Calculated properties

compound & space group & system & theory & remark & result & lab value \\
\hline
orthorhombic Sc$_{3}$AlInN$_{5}$ & Imm2 & - & LDA & - & direction-averaged hole mass m$_{h}$ (harmonic mean) 0.479 mₑ & - \\
CuAl$_{4}$ & - & (001)-cut slab, film thickness ~12 Å, {311}-oriented with respect to the parent cubic axes, Sn in place of the outermost Al & PBE & - & work function Φ 4.03 eV & - \\
Janus SnSSe & P3m1 & freestanding sheet, 2L & PBE0@PBE & doubtful & CBM depth below vacuum 5.07 eV & - \\
rhombohedral GeSe & - & - & rSCAN & doubtful: it includes the strain energy of another functional's geometry & formation energy from the elements -0.17 eV/atom & GeSe (Pnma): formation enthalpy = -50.3 kJ/mol (298.15 K, fluorine combustion calorimetry) \\
rhombohedral CdZn$_{3}$SSe$_{3}$ & R3m & neutral cadmium-site vacancy, 32-atom supercell & PBEsol+D3(BJ) & doubtful: the moment doesn't fit the electron count, so bands are partly filled on this k-mesh & net spin magnetic moment per cell 0.650 μB; largest local spin magnetic moment μ$_{spin}$ 0.052 μB & - \\
Sb2SeTe2 & R3m & sheet, 2 layers & LDA & doubtful & VBM depth below vacuum 4.73 eV & - \\
alpha-cristobalite SiO$_{2}$ & P4$_{1}$2$_{1}$2 & boron replacing silicon, 1/8 substitution & SCAN & - & net spin magnetic moment per cell 1 μB; largest local spin magnetic moment μ$_{spin}$ 0.224 μB & - \\
orthorhombic TiTaRu$_{2}$ & Pmma & (100) surface, film 4.4 angstroms in thickness & PBE & doubtful & N(E) within ~0.2 eV of E$_{F}$ 0.822 states/eV per atom & - \\
orthorhombic MoGaAs & Fmm2 & with +0.8% equibiaxial strain applied parallel to (110) & rev-vdW-DF2 & - & N(E) within ~0.4 eV of E$_{F}$ 0.279 states/eV per atom & - \\
rhombohedral GeTiO$_{3}$ & R$\bar{3}$ & - & rev-vdW-DF2 & - & formation energy from the elements -2.47 eV/atom & - \\
Sn3Ge7 & Cm & neutral Ge-on-Sn antisite (site 1 of 3), 30-atom cell & PBEsol & - & mean outward NN displacement Δr around the defect -0.139 Å; displacement d$_{max}$ of the most displaced host atom 0.182 Å & - \\
tetragonal IrCoSi$_{4}$ & P4/mmm & (101) surface, film 6.4 angstroms in thickness & r²SCAN & - & N(E) within ~0.2 eV of E$_{F}$ 0.429 states/eV per atom & - \\
orthorhombic KFe$_{2}$S$_{3}$ & Cmcm & (110) surface, film 20.0 angstroms in thickness & LDA & doubtful & N(E) within ~0.2 eV of E$_{F}$ 0.586 states/eV per atom & - \\
monoclinic NbWTa$_{2}$S$_{6}$Se$_{2}$ & Pm & - & r²SCAN & doubtful: it includes the strain energy of another functional's geometry & mixing enthalpy with respect to Pm WTaS$_{3}$Se and Pm NbTaS$_{3}$Se 5.355 meV atom⁻¹ & - \\
Fe3Sn & Fm-3m & (110) surface, 6.3 Å film & r²SCAN & - & N(E) within ~0.2 eV of E$_{F}$ 0.573 states/eV per atom; electron spin polarization in an energy window around E$_{F}$ -50.06 %; largest local spin magnetic moment μ$_{spin}$ 2.859 μB & - \\
cubic MnCrGa$_{2}$ & Fm$\bar{3}$m & - & LDA & - & formation energy from the elements 0.07 eV/atom & - \\
triclinic Mg$_{6}$ZnCdS$_{8}$ & P$\bar{1}$ & - & MACE-MPA-0 (machine-learned potential) & - & speed of sound (shear waves, polycrystal) 3.469 km/s; elastic Debye temperature θ$_{D}$ 437.7 K & - \\
1T-HfS$_{2}$ & - & freestanding sheet, 5L & PBE+D3(BJ) & - & cleaving energy 0.42 J/m^2 & - \\
trigonal GaAl$_{5}$PAs$_{5}$ & P3m1 & neutral phosphorus-on-aluminum antisite defect (site 2 of 5), 36 atoms per supercell, pure elements as reference & LDA & doubtful: it includes the strain energy of another functional's geometry & defect formation energy 1.36 eV & - \\
alpha-cristobalite-like CO$_{2}$ & - & - & r²SCAN & doubtful: it includes the strain energy of another functional's geometry & formation energy from the elements -0.92 eV/atom & - \\
monoclinic BaThTe$_{4}$ & C2/m & (110) surface, film 11.4 angstroms in thickness & PBEsol & - & CBM depth below vacuum 3.67 eV & - \\
orthorhombic NaAgCl$_{2}$ & Pmmn & - & PBEsol & - & cell parameter a 3.955 Å; lattice parameter b 5.516 Å; length of lattice vector c 7.707 Å; crystallographic density D$_{x}$ 3.985 g/cm^3; average nearest-neighbor distance ⟨d$_{NN}$⟩ 2.731 Å; mean interatomic distance between sodium and its 6 nearest neighbouring atoms 2.786 Å & - \\
orthorhombic AlNbO$_{4}$ & Cmmm & - & mBJ & - & electron effective mass 1.11 mₑ & - \\
Si2GeO6 & C222 & - & r²SCAN & - & mean interatomic distance between germanium and its 4 nearest neighbouring atoms 1.727 Å & - \\